Computed values

1. a-InGaZnO4 at a low density of 4.75 g/cm³, In atom (bonded to 5 O; 3.57 Å from the defect) at an O vacancy (charge 0; the missing O was bonded to 2 In and 1 Ga; nearest metals Ga at 1.6 Å, In at 1.8 Å, In at 2.4 Å, Ga at 3.4 Å and In at 3.6 Å): HSE06 on r²SCAN geometries (remark: such values missed their lab check, which had only other elements; a learned potential made the glass) quadrupole coupling C_Q of ¹¹⁵In 80 MHz
2. amorphous In-Zn oxide (In:Zn = 2:1), In atom (bonded to 6 O at 2.07 to 2.34 Å), defect-free, quenched sample 1: LAK on r²SCAN geometries (remark: such values missed their lab check, which had only other elements; a learned potential made the glass; the sign means little, as η is near 1) quadrupole coupling C_Q of ¹¹⁵In -238 MHz
3. In2O3 (amorphous), In atom (bonded to 5 O at 2.06 to 2.25 Å), defect-free, quenched sample 3: r²SCAN with semicore states (remark: such values missed their lab check, which had only other elements; a learned potential made the glass) quadrupole coupling C_Q of ¹¹⁵In 334 MHz
4. In-Ga-Zn oxide (amorphous, 4:1:1 metal atomic ratio), In atom (bonded to 6 O at 2.12 to 2.31 Å), defect-free, quenched sample 2: LAK on r²SCAN geometries (remark: such values missed their lab check, which had only other elements; a learned potential made the glass) quadrupole coupling C_Q of ¹¹⁵In -185 MHz
5. non-crystalline In-Ga oxide of metal composition In:Ga = 3:1, In atom (bonded to 5 O at 2.13 to 2.20 Å), defect-free, quenched sample 1: LAK on r²SCAN geometries (remark: such values missed their lab check, which had only other elements; a learned potential made the glass) quadrupole coupling C_Q of ¹¹⁵In 159 MHz
6. non-crystalline In-Ga oxide of metal composition In:Ga = 1:1, In atom (bonded to 5 O at 2.06 to 2.29 Å), defect-free, quenched sample 4: HSE06 on r²SCAN geometries (remark: such values missed their lab check, which had only other elements; a learned potential made the glass) quadrupole coupling C_Q of ¹¹⁵In -256 MHz
7. amorphous In-Ga-Zn oxide (In:Ga:Zn = 2:1:1), In atom (neighbours O at 2.06, 2.14, 2.21 and 2.30 Å; H at 1.78 Å; nearest metal In at 3.14 Å; 1.78 Å from the defect) at an O vacancy holding one H (charge -1; as H on metal; the missing O was bonded to 3 In and 1 Zn; nearest metals In at 2.0 Å, In at 2.1 Å, Zn at 2.3 Å, In at 2.5 Å and Zn at 3.3 Å): HSE06 on r²SCAN geometries (remark: such values missed their lab check, which had only other elements; a learned potential made the glass; it may ionize in a larger cell; metals trap two of the electrons, and in HSE06 such forms are almost never as stable as charge +1; includes a lasting rearrangement of the glass) quadrupole coupling C_Q of ¹¹⁵In -439 MHz, field-gradient asymmetry η 0.60